Calculated properties

Q: What does r2SCAN+rVV10 give for Br3 Ce1 Y1 (C2/m, monoclinic)?
A: The minimum Y–Br interatomic distance is 2.91 angstrom and the minimum Ce–Br interatomic distance is 2.94 angstrom.